First-principles data

## BaMg3(CO3)4 (space group R32, no. 155), Vac_Mg
HSE06 hybrid DFT results
(2-/-) defect level above the top of the valence band: 1.35 eV
(2-/-) defect level below the bottom of the conduction band: 5.47 eV

## rhombohedral LaGaO3 (space group R-3c), La on Ga's site
HSE06 hybrid DFT results
(+/2+) defect level above the top of the valence band: 0.44 eV
(+/2+) defect level below the bottom of the conduction band: 5.03 eV
(0/+) defect level above the top of the valence band: 0.71 eV
(0/+) defect level below the bottom of the conduction band: 4.77 eV
(-/0) defect level above the top of the valence band: 5.42 eV
(-/0) defect level below the bottom of the conduction band: 0.05 eV

## RbTmP4O12 (space group P21/c), Mg on Tm's site
HSE06 hybrid DFT results
remark: further charges may be stable; 4f levels left out
(-/0) defect level above the top of the valence band: 1.14 eV
(-/0) defect level below the bottom of the conduction band: 6.44 eV

## chalcopyrite BeSiN2 (space group I-42d, no. 122), vanadium at the Be position
r²SCAN with HSE06 band edges results
(2+/3+) defect level above the top of the valence band: 0.74 eV
(2+/3+) defect level below the bottom of the conduction band: 4.13 eV
(+/2+) defect level above the top of the valence band: 1.77 eV
(+/2+) defect level below the bottom of the conduction band: 3.10 eV
(0/+) defect level above the top of the valence band: 4.09 eV
(0/+) defect level below the bottom of the conduction band: 0.78 eV

## zincblende AlAs, (O_As–Vac_As) defect complex
HSE06 hybrid DFT results
remark: the host may rearrange around O_As–v_As(+2); O_As–v_As can rearrange into a lower defect; at or just beyond a band edge in HSE06
(2+/4+) defect level above the top of the valence band: -0.09 eV
(2+/4+) defect level below the bottom of the conduction band: 2.18 eV

## scheelite-type ScVO4 (space group I41/a, no. 88), Mo_V
r²SCAN with HSE06 band edges results
remark: further charges may be stable
(0/+) defect level above the top of the valence band: 3.15 eV
(0/+) defect level below the bottom of the conduction band: 0.83 eV

## wurtzite GaN (space group P63mc), N vacancy
r²SCAN with HSE06 band edges results
remark: further charges may be stable
(+/3+) defect level above the top of the valence band: 0.38 eV
(+/3+) defect level below the bottom of the conduction band: 2.82 eV
(0/+) defect level above the top of the valence band: 2.90 eV
(0/+) defect level below the bottom of the conduction band: 0.30 eV
(-/0) defect level above the top of the valence band: 3.10 eV
(-/0) defect level below the bottom of the conduction band: 0.10 eV

## Ca3AlP3 (space group Pnma, no. 62), Al_Ca, Wyck. 4c, x/a = 0.27, y/b = 0.25, z/c = 0.29
HSE06 hybrid DFT results
(0/+) defect level above the top of the valence band: 1.54 eV
(0/+) defect level below the bottom of the conduction band: 0.02 eV

## gamma-TeO2, Al_Te
HSE06 hybrid DFT results
(3-/-) defect level above the top of the valence band: 3.71 eV
(3-/-) defect level below the bottom of the conduction band: 0.54 eV

## α-Al2O3 (space group R-3c), Fe on Al's site
HSE06 hybrid DFT results
(+/2+) defect level above the top of the valence band: 0.42 eV
(+/2+) defect level below the bottom of the conduction band: 7.68 eV
(0/+) defect level above the top of the valence band: 0.99 eV
(0/+) defect level below the bottom of the conduction band: 7.10 eV
(-/0) defect level above the top of the valence band: 4.14 eV
(-/0) defect level below the bottom of the conduction band: 3.95 eV

## Al7BN8 (space group Cm, no. 8), Zr_Al, at (0.34, 0.24, 0.17) on the 4b Wyckoff position
DD-RSH-CAM results
remark: further charges may be stable
(0/+) defect level above the top of the valence band: 4.27 eV
(0/+) defect level below the bottom of the conduction band: 1.70 eV
(-/0) defect level above the top of the valence band: 4.76 eV
(-/0) defect level below the bottom of the conduction band: 1.20 eV
(3-/-) defect level above the top of the valence band: 5.65 eV
(3-/-) defect level below the bottom of the conduction band: 0.32 eV

## o-HfO2 (space group Pca21, no. 29), (Mg_Hf–Si_Hf) defect complex
PBE0 results
(3-/2-) defect level above the top of the valence band: 5.53 eV

## ottemannite Sn2S3 (space group Pnma, no. 62), Vac_S, Wyck. 4c, x/a = 0.28, y/b = 0.25, z/c = 0.71
r²SCAN+rVV10 with HSE06 band edges results
remark: further charges may be stable
(0/2+) defect level above the top of the valence band: 0.32 eV
(0/2+) defect level below the bottom of the conduction band: 0.92 eV

## InGeS3 (space group P-31m, no. 162), P_S
HSE06 hybrid DFT results
(0/+) defect level above the top of the valence band: 0.74 eV
(0/+) defect level below the bottom of the conduction band: 1.17 eV
(-/0) defect level above the top of the valence band: 0.76 eV
(-/0) defect level below the bottom of the conduction band: 1.16 eV

## Ba(AsF6)2 (space group P1, no. 1), Si_As, site 1a: 0.9 0.67 0.74
HSE06 hybrid DFT results
remark: further charges may be stable
(-/0) defect level above the top of the valence band: 2.61 eV
(-/0) defect level below the bottom of the conduction band: 5.44 eV

## HfZrO4 (space group Pc), Sr on Hf's site next to Y on Zr's site, an ordered alloy
HSE06 hybrid DFT results
remark: the host may rearrange around Sr_Hf–Y_Zr(0)
(-/0) defect level above the top of the valence band: 0.82 eV
(-/0) defect level below the bottom of the conduction band: 4.76 eV

## beta-Ga2O3, Vac_Ga
HSE06 hybrid DFT results
remark: the host may rearrange around v_Ga(-2); v_Ga can rearrange into a lower defect
(2-/-) defect level above the top of the valence band: 2.06 eV
(2-/-) defect level below the bottom of the conduction band: 2.12 eV
(3-/2-) defect level above the top of the valence band: 2.13 eV
(3-/2-) defect level below the bottom of the conduction band: 2.05 eV

## Cs2Rb3Br5 (space group C2/m), interstitial H
HSE06 hybrid DFT results
(-/+) defect level above the top of the valence band: 3.34 eV
(-/+) defect level below the bottom of the conduction band: 1.86 eV

## hexagonal GaTe, F_Te
HSE06 hybrid DFT results
(0/+) defect level above the top of the valence band: 0.20 eV
(0/+) defect level below the bottom of the conduction band: 0.69 eV
(-/0) defect level above the top of the valence band: 0.26 eV
(-/0) defect level below the bottom of the conduction band: 0.64 eV

## 2H-WSe2 (space group P63/mmc), N on Se's site next to Nb on W's site
r2SCAN meta-GGA results
(-/0) defect level above the top of the valence band: 0.26 eV
(2-/-) defect level above the top of the valence band: 0.68 eV

## SrSnO3 (space group Imma), O vacancy, site 8g at 0.25 0.04 0.25
HSE06 hybrid DFT results
remark: further charges may be stable; The perfect crystal gains by a distortion that a defect or a carrier set off in another calculation, so it is probably unstable at 0 K, and these numbers are for the undistorted form
(0/2+) defect level above the top of the valence band: 2.76 eV
(0/2+) defect level below the bottom of the conduction band: 0.71 eV

## BaZrO3 (space group I4/mcm, no. 140), Cl_O, site 4a: 0 0 0.25
r²SCAN with HSE06 band edges results
remark: further charges may be stable
(0/+) defect level above the top of the valence band: 4.70 eV
(0/+) defect level below the bottom of the conduction band: 0.00 eV

## GaS (space group R-3m, no. 166), Br_S
r²SCAN+rVV10 with HSE06 band edges results
remark: further charges may be stable
(-/+) defect level above the top of the valence band: 1.74 eV
(-/+) defect level below the bottom of the conduction band: 0.68 eV

## RuAsTe (space group P21/c, no. 14), H_i
HSE06 hybrid DFT results
remark: further charges may be stable
(-/+) defect level above the top of the valence band: 1.60 eV
(-/+) defect level below the bottom of the conduction band: 0.04 eV